DFT results

Task: estimate the hybrid DFT (HSE06) result for a Ga atom (bonded to 3 N at 1.94 Å; 2.0 Å from the defect's centre; 6.0 Å into the Al0.25Ga0.75N from the interface at the Ga face (0001) of Al0.25Ga0.75N) at an N vacancy (charge +1; 6.1 Å into the Al0.25Ga0.75N from the interface at the N face (000-1) of Al0.25Ga0.75N) in a stack of Al$_{0.25}$Ga$_{0.75}$N(0001)–Al$_2$O$_3$ interface structure (remark: one small model of the interface; the glass has partly ordered).
Answer: IAO atomic charge of gallium in the electronic ground state 0.68 e

Q: What does hybrid DFT (HSE06) give for a Ga atom (bonded to 1 H at 1.78 Å and 4 N at 1.98 to 2.02 Å; bonded to the added H; 4.0 Å into the GaN from the interface at the N face (000-1) of GaN) at interstitial H (charge -1; 4.6 Å into the GaN from the interface at the N face (000-1) of GaN) in a stack of SiO2 on the polar faces of GaN (remark: one small model of the interface)?
A: The IAO atomic charge of gallium in the electronic ground state is 0.81 e.

Task: estimate the hybrid DFT (HSE06) result for a Ga atom (bonded to 6 O at 1.94 to 2.06 Å; 7.0 Å into the β-Ga2O3 from the interface) in a stack of a-SiO$_2$/β-Ga$_2$O$_3$($\bar{2}$01) (remark: one small model of the interface).
Answer: IAO atomic charge of gallium in the electronic ground state 1.12 e

Task: estimate the hybrid DFT (HSE06) result for a Ga atom (bonded to 5 O at 1.89 to 2.18 Å; 4.7 Å into the amorphous InGaZnO4 from the interface) in a stack of amorphous HfO2 on amorphous InGaZnO4 (remark: one small model of the interface).
Answer: IAO atomic charge of gallium in the electronic ground state 1.03 e

Q: What does hybrid DFT (HSE06) give for a Ga atom (bonded to 4 N at 1.95 to 1.96 Å; 1.6 Å into the Al0.25Ga0.75N from the interface at the Ga face (0001) of GaN) in a stack of pseudomorphic Al$_{0.25}$Ga$_{0.75}$N/GaN(0001) (remark: one small model of the interface; the alloy is an ordered stand-in)?
A: The IAO atomic charge of gallium in the electronic ground state is 0.85 e.

Task: estimate the hybrid DFT (HSE06) result for a Ga atom (bonded to 3 O at 1.93 to 2.09 Å and 2 As at 2.58 to 2.64 Å; 0.1 Å into the GaAs from the interface) in a stack of Al$_2$O$_3$ on the Ga-terminated (001) face of GaAs (remark: one small model of the interface).
Answer: IAO atomic charge of gallium in the electronic ground state 0.82 e

Task: estimate the hybrid DFT (HSE06) result for a Ga atom (bonded to 4 O at 1.84 to 1.88 Å; 6.5 Å into the amorphous In3GaZn2O8 from the interface) in a stack of amorphous In$_3$GaZn$_2$O$_8$ capped with amorphous HfO$_2$ (remark: one small model of the interface).
Answer: IAO atomic charge of gallium in the electronic ground state 1.07 e

Q: What does hybrid DFT (HSE06) give for a Ga atom (bonded to 4 N at 1.94 to 1.95 Å; 6.1 Å into the GaN from the interface at the Ga face (0001) of GaN) in a stack of GaN(0001)–HfO$_2$ interface structure (remark: one small model of the interface)?
A: The IAO atomic charge of gallium in the electronic ground state is 0.86 e.